First-principles data

## monoclinic AgCNS, under an applied pressure of 16 GPa
DFT-PBEsol results
longest C bond length in the first coordination shell: 1.168 Å
ΔV/V0: -26.12 %